DFT results

| Compound | Symmetry | System | Method | Electron band mass [mₑ] |
|---|---|---|---|---|
| Hf3ZrO8 | I-42m | +1% uniaxial strain along [001] | GGA-PBEsol | 0.84 |
| HfZr3O8 | No. 15 | - | GGA-PBEsol | 0.80 |
| Al2CS | R3m | -3.6% biaxial strain in the (0001) plane, other dimensions held | r²SCAN+D3(BJ) | 0.32 |
| Zn4SSe2Te | No. 156 | under biaxial strain of +1.6% in the (0001) plane | PBEsol+D3(BJ) | 0.12 |